According to r2SCAN+SOC, LaIrGe(11-20) in P63/mmc (6.4 Å film) has an electronic DOS in a window of about ±0.2 eV centered on the Fermi energy of 0.957 states/eV per atom.

At the AM05 level, Mg2LaInSi(100) in I4mm (4.4 Å film) shows an electronic DOS in a window of about ±0.2 eV centered on the Fermi energy of 0.580 states/eV per atom.

At the HISS level, Nb2Ti3C5(100) in C2/m (8.9 Å film) shows an electronic DOS in a window of about ±0.2 eV centered on the Fermi energy of 0.222 states/eV per atom.

According to DFT-r2SCAN, SrPd2GaSi(100) in P4/nmm (6.4 Å film) has an electronic DOS in a window of about ±0.2 eV centered on the Fermi energy of 0.532 states/eV per atom.

At the rev-vdW-DF2 level, a slab model of the (101) surface of Sr3Ca4 (about 9 Å thick ({710} on the underlying cubic axes)) shows an electronic DOS in a window of about ±0.2 eV centered on the Fermi energy of 1.329 states/eV per atom.

According to DFT-PBEsol, Mn3Co2(100) in C2/m (8.2 Å film) (remark: doubtful) has an electronic DOS in a window of about ±0.2 eV centered on the Fermi energy of 1.679 states/eV per atom.

At the DFT (LDA) level, a sheet of Nb2Se3 in P3m1 (3 layers) shows an electronic DOS in a window of about ±0.2 eV centered on the Fermi energy of 0.493 states/eV per atom.

At the DFT-PBEsol level, the (100) surface of TiTa2Nb2 in C2/m (13.4 Å film) shows an electronic DOS in a window of about ±0.2 eV centered on the Fermi energy of 1.390 states/eV per atom.

According to WC, MgRu2Ge2 in I4/mmm has an electronic DOS in a window of about ±0.2 eV centered on the Fermi energy of 0.252 states/eV per atom.

At the DFT-HSE06 level, YAg2Al in Fm-3m shows an electronic DOS in a window of about ±0.2 eV centered on the Fermi energy of 0.285 states/eV per atom and an avg. Fermi velocity v_F of 8.049 10⁵ m/s.

According to DFT-HSE06, Fe4Co3PtNi2 in Amm2 has an electronic DOS in a window of about ±0.2 eV centered on the Fermi energy of 0.330 states/eV per atom, a spin polarization near the Fermi level of -36.36 % and a maximum site-projected spin moment of 3.314 μB.

At the r2SCAN+SOC level, CaY2Au2CuIn3(110) in Amm2 (7.1 Å film) (remark: doubtful) shows an electronic DOS in a window of about ±0.2 eV centered on the Fermi energy of 0.489 states/eV per atom.

According to DFT-HSE06, fluorite protactinium dioxide has an electronic DOS in a window of about ±0.2 eV centered on the Fermi energy of 0.499 states/eV per atom and an avg. Fermi velocity v_F of 3.513 10⁵ m/s.

At the DFT (LDA) level, IrRh3(110) in Pmmm (6.6 Å film) shows an electronic DOS in a window of about ±0.2 eV centered on the Fermi energy of 1.540 states/eV per atom.

According to DFT-PBEsol, Rh2Sn(001) in Pnma (4.0 Å film) has an electronic DOS in a window of about ±0.2 eV centered on the Fermi energy of 1.534 states/eV per atom.

At the DFT-r2SCAN level, the (11-20) surface of ZrTiB4 in P6/mmm (4.6 Å film) (remark: doubtful) shows an electronic DOS in a window of about ±0.2 eV centered on the Fermi energy of 0.369 states/eV per atom.

At the DFT-HSE06 level, a slab model of the (010) surface of IrNiO4 (about 12 Å thick ({110} on the underlying tetragonal axes), with N for the outermost O) shows an electronic DOS in a window of about ±0.2 eV centered on the Fermi energy of 0.118 states/eV per atom, a spin polarization near the Fermi level of 26.41 % and a maximum site-projected spin moment of 1.567 μB.

At the HSE12s level, LaRhSn2 in Cmcm shows an electronic DOS in a window of about ±0.2 eV centered on the Fermi energy of 0.372 states/eV per atom.

At the DFT-PBEsol level, Hf3Zr2CN4(110) in I4mm (9.1 Å film) shows an electronic DOS in a window of about ±0.2 eV centered on the Fermi energy of 0.309 states/eV per atom.

At the OFR2 level, Mg3Au2Zn in P4/mmm shows an electronic DOS in a window of about ±0.2 eV centered on the Fermi energy of 0.278 states/eV per atom.

According to r2SCAN+rVV10, Sc3NiCu2(010) in Cmmm (6.7 Å film) has an electronic DOS in a window of about ±0.2 eV centered on the Fermi energy of 0.734 states/eV per atom.

According to r2SCAN+SOC, Pt5Au(110) in P4/mmm (3.9 Å film) (remark: doubtful) has an electronic DOS in a window of about ±0.2 eV centered on the Fermi energy of 1.238 states/eV per atom.

At the DFT-PBEsol level, BaFeRhP2 in I-4m2 shows an electronic DOS in a window of about ±0.2 eV centered on the Fermi energy of 0.444 states/eV per atom, a Hill shear modulus of 59.20 GPa, an isotropic Young's modulus in the Voigt–Reuss–Hill (VRH) scheme of 148.2 GPa, a c11 of 208.5 GPa, a c12 of 77.36 GPa and a c13 of 57.37 GPa.

At the DFT-PBEsol level, the (110) surface of Fe5Co4Pd in P4/m (9.0 Å film) shows an electronic DOS in a window of about ±0.2 eV centered on the Fermi energy of 0.825 states/eV per atom, a spin polarization near the Fermi level of -61.78 % and a maximum site-projected spin moment of 3.053 μB.

According to DFT (LDA), MoRuAl4(100) in Cmmm (4.5 Å film) has an electronic DOS in a window of about ±0.2 eV centered on the Fermi energy of 0.946 states/eV per atom.

At the r2SCAN+D3(BJ)+SOC level, MoRuGe(11-20) in P-6m2 (4.2 Å film) shows an electronic DOS in a window of about ±0.2 eV centered on the Fermi energy of 0.795 states/eV per atom.

At the DFT-HSE06 level, SrCrNiP2 in I-4m2 shows an electronic DOS in a window of about ±0.2 eV centered on the Fermi energy of 0.380 states/eV per atom.

At the r2SCAN+SOC level, Ca2Zn3Ge(010) in Pmc21 (7.7 Å film) (remark: doubtful) shows an electronic DOS in a window of about ±0.2 eV centered on the Fermi energy of 0.569 states/eV per atom.

At the r2SCAN+SOC level, InCu3Au4Sn4(100) in C2/m (6.6 Å film) (remark: doubtful) shows an electronic DOS in a window of about ±0.2 eV centered on the Fermi energy of 0.343 states/eV per atom.

At the vdW-DF3-opt1 level, La2Cu2O5(100) in Pbam (5.4 Å film) shows an electronic DOS in a window of about ±0.2 eV centered on the Fermi energy of 0.493 states/eV per atom.

At the DFT-r2SCAN level, the (111) surface of Ni in Fm-3m (8.0 Å film) shows an electronic DOS in a window of about ±0.2 eV centered on the Fermi energy of 1.215 states/eV per atom, a spin polarization near the Fermi level of -76.04 % and a maximum site-projected spin moment of 0.787 μB.

At the DFT-HSE06 level, Hf2ZnC(10-10) in P63/mmc (11.2 Å film) shows an electronic DOS in a window of about ±0.2 eV centered on the Fermi energy of 0.458 states/eV per atom.